DFT results

We ran HSE06 ΔSCF on r2SCAN geometries on a Zn atom (with a share of the trapped electrons; neighbours O at 1.98, 2.01 and 2.16 Å; nearest metal Zn at 2.55 Å; 1.67 Å from the defect) at an O vacancy (charge 0; the missing O was bonded to 1 In, 1 Ga and 2 Zn; nearest metals Zn at 1.6 Å, Zn at 1.7 Å, In at 2.2 Å, Ga at 2.4 Å and Zn at 2.8 Å) in amorphous In-Ga-Zn oxide (In:Ga:Zn = 1:3:6) (remark: not checked against measurements; a learned potential made the glass) and found that its Zn 2p core-level binding energy shift relative to the Zn average in the defect-free film is -0.08 eV. We ran HSE06 ΔSCF on r2SCAN geometries on a Zn atom (neighbours O at 1.94, 2.06 and 2.13 Å; H at 1.61 Å; nearest metal Zn at 2.83 Å; 1.61 Å from the defect) at an O vacancy with one H 2.1 Å away (charge -1; as H on metal; the missing O was bonded to 2 Ga and 1 Zn; the metals nearest to the vacant site are Ga at 1.6 Å, Zn at 1.9 Å, Ga at 1.9 Å, Ga at 2.7 Å and Zn at 3.4 Å) in amorphous In-Ga-Zn oxide (In:Ga:Zn = 2:1:1) (remark: not checked against measurements; a learned potential made the glass; it may ionize in a larger cell; metals trap two of the electrons, and in HSE06 such forms are almost never as stable as charge +1; without the cell's charged background, about 0.2 eV higher per unit of positive charge) and found that its Zn 2p core-level binding energy shift relative to the Zn average in the defect-free film is 0.39 eV. When a Zn atom (neighbours O at 1.97, 1.97, 1.99 and 2.04 Å; nearest metal In at 2.93 Å) in amorphous indium zinc oxide with an atomic In:Zn ratio of 2:1 (pristine, quenched model 8) is calculated with r2SCAN ΔSCF (remark: not checked against measurements; a learned potential made the glass), the Zn 2p core-level binding energy shift relative to the Zn average in the defect-free film is 0.25 eV. We ran LAK ΔSCF on r2SCAN geometries on a Zn atom (with a share of the trapped electrons; neighbours O at 1.96, 2.06 and 2.08 Å; nearest metal Zn at 2.62 Å; 1.84 Å from the defect) at an O vacancy holding one H (charge -1; as H on metal; the missing O was bonded to 1 In and 3 Zn; nearest metals In at 1.5 Å, Zn at 1.8 Å, Zn at 1.9 Å, Zn at 2.2 Å and In at 3.3 Å) in amorphous indium zinc oxide with an atomic In:Zn ratio of 1:3 (remark: not checked against measurements; a learned potential made the glass; it may ionize in a larger cell; metals trap two of the electrons, and in HSE06 such forms are almost never as stable as charge +1; without the cell's charged background, about 0.2 eV higher per unit of positive charge) and found that its Zn 2p core-level binding energy shift relative to the Zn average in the defect-free film is 0.09 eV. We ran r2SCAN ΔSCF on a Zn atom (neighbours O at 1.96, 2.00, 2.03 and 2.04 Å; nearest metal Zn at 2.60 Å; 2.56 Å from the defect) at interstitial H (charge +1; as a hydroxyl; nearest metals Zn at 2.5 Å, Zn at 2.6 Å, Zn at 2.6 Å, Zn at 2.7 Å and Zn at 2.9 Å) in amorphous indium zinc oxide with an atomic In:Zn ratio of 1:2 (remark: not checked against measurements; a learned potential made the glass; without the cell's charged background, about 0.2 eV higher per unit of positive charge) and found that its Zn 2p core-level binding energy shift relative to the Zn average in the defect-free film is 0.34 eV. We ran r2SCAN ΔSCF on a metal with a share of the trapped electrons at an O vacancy holding one H (charge -1; with two electrons trapped on metals) in amorphous multicomponent oxide with In, Ga and Zn cations in a mole ratio of 2:1:2 (remark: not checked against measurements; a learned potential made the glass; without the cell's charged background, about 0.2 eV higher per unit of positive charge; most sites may ionize in a larger cell; some sites include a lasting rearrangement of the glass; most sites are probably less stable than at charge +1) and found that its mean Zn 2p core-level binding-energy shift over 5 Zn sites (relative to the Zn mean in the defect-free film) is 0.03 eV, its lowest Zn 2p chemical shift from the mean zinc binding energy in the defect-free film (5 sites where the atom is zinc) is -0.39 eV and its highest Zn 2p core-level shift among 5 Zn sites, relative to the mean Zn 2p binding energy of the defect-free film is 0.47 eV. We ran HSE06 ΔSCF on r2SCAN geometries on a Zn atom (with a share of the trapped electrons; neighbours O at 2.00, 2.06 and 2.16 Å; nearest metal Zn at 2.53 Å; 6.23 Å from the defect) at interstitial H (charge -1; as a hydroxyl; nearest metals Ga at 2.5 Å, In at 2.7 Å, In at 3.0 Å, Ga at 3.1 Å and Zn at 3.1 Å) in amorphous multicomponent oxide with In, Ga and Zn cations in a mole ratio of 1:2:1 (remark: not checked against measurements; a learned potential made the glass; it may ionize in a larger cell; metals trap two of the electrons, and in HSE06 such forms are almost never as stable as charge +1; without the cell's charged background, about 0.2 eV higher per unit of positive charge) and found that its Zn 2p core-level binding energy shift relative to the Zn average in the defect-free film is -0.54 eV. We ran r2SCAN ΔSCF on a Zn atom (neighbours O at 1.91, 1.95 and 1.99 Å; H at 1.78 Å; nearest metal Zn at 2.88 Å; 1.78 Å from the defect) at an O vacancy holding one H (charge +1; as H on metal; the missing O was bonded to 4 Zn; nearest metals Zn at 1.6 Å, Zn at 2.0 Å, Zn at 2.1 Å, Zn at 2.9 Å and Zn at 3.5 Å) in amorphous gallium zinc oxide with an atomic Ga:Zn ratio of 1:5 (remark: not checked against measurements; a learned potential made the glass; without the cell's charged background, about 0.2 eV higher per unit of positive charge) and found that its Zn 2p core-level binding energy shift relative to the Zn average in the defect-free film is 0.22 eV. We ran LAK ΔSCF on r2SCAN geometries on a Zn atom (neighbours O at 1.93, 1.97 and 2.03 Å; H at 1.64 Å; nearest metal Zn at 3.12 Å; 1.64 Å from the defect) at an O vacancy holding one H (charge +1; as H on metal; the missing O was bonded to 1 In, 1 Ga and 1 Zn; nearest metals Ga at 1.8 Å, Zn at 1.9 Å, In at 2.3 Å, Ga at 3.2 Å and Ga at 3.5 Å) in amorphous multicomponent oxide with In, Ga and Zn cations in a mole ratio of 3:2:1 (remark: not checked against measurements; a learned potential made the glass; without the cell's charged background, about 0.2 eV higher per unit of positive charge) and found that its Zn 2p core-level binding energy shift relative to the Zn average in the defect-free film is 0.46 eV. When a Zn atom (bonded to 3 O at 1.99 to 2.10 Å and 1 Ga at 2.46 Å; 1.8 Å from the defect's centre; 3.9 Å into the amorphous InGaZnO4 from the interface) at an O vacancy (charge 0; 3.9 Å into the amorphous InGaZnO4 from the interface) in a stack of a-Al2O3/a-InGaZnO4 stack is calculated with HSE06 ΔSCF (remark: atoms' shifts narrowly missed their lab check; one small model of the interface; includes a wider rearrangement of the stack), the Zn 2p core-level shift relative to the same atom in the defect-free structure is -0.78 eV. We ran HSE06 ΔSCF on r2SCAN geometries on a Zn atom (with a share of the trapped electrons; neighbours O at 1.98, 2.04 and 2.09 Å; nearest metal Ga at 2.35 Å; 1.25 Å from the defect) at an O vacancy with one H 4.1 Å away (charge -1; as H on metal; the missing O was bonded to 2 Ga and 1 Zn; the metals nearest to the vacant site are Zn at 1.3 Å, Ga at 1.4 Å, Ga at 2.5 Å, Ga at 3.3 Å and Ga at 3.7 Å) in amorphous Ga-Zn oxide (Ga:Zn = 2:1) (remark: not checked against measurements; a learned potential made the glass; metals trap two of the electrons; includes a lasting rearrangement of the glass; without the cell's charged background, about 0.2 eV higher per unit of positive charge) and found that its Zn 2p core-level binding energy shift relative to the Zn average in the defect-free film is -0.77 eV.